compound & case & functional & remark & switching barrier [meV per 5-atom cell] \\
\hline
In2S3 monolayer (α-In2Se3 prototype) & biaxial strain ε = +4%, uniform polarization switching, fixed cell & LDA & not checked against measurements & 67.52 \\